DFT results

| crystal | system | functional | remark | electronic reaction energy [eV] | reaction free energy with each gas at 1 bar (200 °C) [eV] | reaction free energy with each gas at 1 bar (300 °C) [eV] | reaction free energy with each gas at 1 bar (400 °C) [eV] |
|---|---|---|---|---|---|---|---|
| reaction MoF₅(g) + 5/2 HCHO(g) → Mo(s) + 5/2 CO(g) + 5 HF(g) | - | RPBE//rev-vdW-DF2 | this method missed its lab check, putting depositions too far uphill | 1.54 | -1.01 | -1.51 | -2.02 |
| the reaction Ru(MeCp)2(g) + 24 N2O(g) → Ru(s) + 12 CO2(g) + 7 H2(g) + 24 N2(g) | - | RPBE//rev-vdW-DF2 | this method missed its lab check, putting depositions too far uphill | -56.22 | -70.56 | -73.08 | -75.65 |
| the reaction Ir(EtCp)(chd)(g) + 3/2 HCHO(g) → Ir(s) + C6H6(g) + 7/2 C2H4(g) + 3/2 CO(g) | chd: 1,3-cyclohexadiene | r²SCAN+rVV10//rev-vdW-DF2 | this method missed its lab check, putting depositions too far uphill | 1.22 | -1.78 | -2.35 | -2.92 |
| the reaction Rh(acac)(cod)(g) + 63/4 O2(g) → Rh(s) + 11 CO2(g) + 2 CO(g) + 19/2 H2O(g) | acac: acetylacetonate, cod: 1,5-cyclooctadiene | RPBE//rev-vdW-DF2 | this method missed its lab check, putting depositions too far uphill | -62.39 | -66.24 | -67.07 | -67.91 |